harmonic transition-state theory on r2SCAN+rVV10//rev-vdW-DF2 gives the reaction cyclo[CH(SiH)CHCHCHCH]* → cyclo[CH(Si)CHCHCHCH]* + H* on Si-terminated HfSi(210) (axes b < c < a) (remark: the same calculation in rev-vdW-DF2 missed its lab check on barriers) a lg(k_fwd/s⁻¹) at 200 °C of 6.3, a lg(k_fwd/s⁻¹) at 300 °C of 7.6, a lg(k_fwd/s⁻¹) at 400 °C of 8.4 and a lg(k_rev/s⁻¹) at 300 °C, site-normalised, unit coverages of 10.8.

hybrid DFT (HSE06) predicts that Cl on O's site next to Y on Zr's site in monoclinic ZrO2 [P21/c] (charge +1, spin 1/2, on the O site with 3 Zr at a mean 2.09 Å, about C1 symmetry, nucleus: Zr with 6 O at 2.04 to 2.23 Å and 1 Cl at 2.57 Å, 4.92 Å from the atom with the most spin) (remark: this charge is never the stable one) has a ⁹¹Zr quadrupole coupling constant C_Q of -42.4 MHz, an EFG asymmetry parameter η of 0.32, a Voronoi spin population of the atom of 0.015 electrons, a PAW-sphere s spin population of the atom of 0.001 electrons, a PAW-sphere p spin population of the atom of 0.002 electrons and an integrated d spin density inside the atomic PAW sphere of 0.005 electrons.

r2SCAN-D4//ωB97X-D3(BJ) gives the gas-phase dissociation Co(vtms)(CO)(NO) → Co(CO)(NO) + SiMe3(vinyl) (vtms: vinyltrimethylsilane) (remark: not checked against measurements) a bond dissociation energy (BDE) at 0 K of 1.96 eV.

hybrid DFT (HSE06) gives a substitutional Cr impurity at the Al site (Cr_Al) in w-aluminium nitride (charge -1, spin 2, about C3v symmetry, nucleus: Al with 4 N at 1.85 to 1.91 Å, 3.08 Å from the atom with the most spin, mean of 3 alike) (remark: the isotropic part lacks core polarization) an isotropic ²⁷Al HFCC of 2.22 MHz and a ²⁷Al anisotropic hyperfine constant b (A∥ = a + 2b) of 0.67 MHz.

RPBE//rev-vdW-DF2 predicts that Ta(CH3OH)(CH3O)3(NH)* → Ta(CH3O)3(NH)* + CH3OH* on TaN(10-11) (ε phase, N-term.) (remark: this method puts whole depositions too far uphill) has a reaction energy with each species adsorbed separately of -0.96 eV.

LAK on r2SCAN geometries predicts that a Ga atom (neighbours O at 1.84, 1.84 and 1.87 Å; H at 1.55 Å; nearest metal Ga at 2.78 Å; 1.55 Å from the defect) at an O vacancy holding two H (charge 0; as two H on metals; the missing O was bonded to 3 Ga; nearest metals Ga at 1.7 Å, Ga at 1.9 Å, Ga at 2.3 Å, Ga at 3.3 Å and Ga at 3.4 Å) in a-GaZnO (Ga:Zn = 5:1) (remark: such values missed their lab check; a learned potential made the glass) has a ⁷¹Ga NMR quadrupolar coupling parameter C_Q of -27.3 MHz and an EFG asymmetry parameter η of 0.71.

RPBE//r2SCAN+rVV10 gives the removal of one surface atom as AgBr(g) on Br-covered Ag(111) at a coverage of 4.6 Br atoms/nm², starting from the clean surface (simulation cell with a 0.86 nm² cross-section parallel to the surface) (remark: not checked against measurements; an upper bound) an E_removal (easiest site found, any ligands from the surface) of 1.85 eV.

DFT (r2SCAN) predicts that a Be–B defect pair (Be_i–B_Ga) in wurtzite gallium(III) nitride (charge 0, C1 but nearly Cs symmetry, local vibrational mode: the 4th highest of 13) has a mode kinetic energy fraction on N at 1.52 Å from the defect B atom (higher value of 2 such neighbors) of 0.34, a kinetic energy distribution (KED) fraction for the more weakly contributing of 2 N atoms located 1.52 Å from the defect B of 0.33, a squared amplitude of the normalised mass-weighted eigenvector on one N atom at a distance of 1.43 Å from the defect B of 0.19, a fraction of the mode's kinetic energy localized on the defect's B atom of 0.07 and a fraction of the mode's kinetic energy localized on the defect's Be atom of 0.04.

LAK on r2SCAN geometries gives an O atom (bonded to 4 Zn; 2.80 Å from the defect) at an O vacancy (charge 0; the missing O was bonded to 1 In and 2 Zn; nearest metals Zn at 1.2 Å, In at 1.8 Å, Zn at 2.5 Å, Zn at 3.3 Å and Zn at 3.3 Å) in a-InGaZnO (In:Ga:Zn = 2:1:3) (remark: such values missed their lab check; a learned potential made the glass) a ¹⁷O quadrupole coupling constant (C_Q) of 1.41 MHz.

rev-vdW-DF2//r2SCAN+rVV10 predicts that the removal of one surface atom as AsH3(g) on H/GaAs(110) with 5.9 H atoms nm⁻² adsorbed on the originally clean surface (simulation cell with a 1.35 nm² cross-section parallel to the surface) (remark: not checked against measurements; an upper bound) has an E_removal (easiest site found, any ligands from the surface) of 2.07 eV.

rev-vdW-DF2 gives the dissociation of SiH3N(CH3)2* into N(CH3)2* and SiH3* on the Si-terminated NiSi2(111) slab precovered by CH2CHCH2 at 5.2 per nm² (1.15 nm² of surface per periodic cell) (remark: this method missed its lab check on clean surfaces' barriers; the surface itself rearranges; the layer has a lower arrangement that the search missed; the barrier may be too high, as the path starts above the reactants' lowest state; the search may have missed a lower arrangement of the layer; the path may rise further; only an estimate, as no saddle converged) an activation energy from the adsorbed reactant of 2.48 eV.

r2SCAN+rVV10 on rev-vdW-DF2 geometries gives an ordered monolayer of the amine C4H11N (R-NH2 → RNH2*, R = butyl) on adsorbate-free Rh(111) surface (remark: this kind of calculation missed its lab check) a molecular areal density of lowest energy per molecule (candidates 4.02, 4.6 and 5.36) of 4.02 molecules/nm².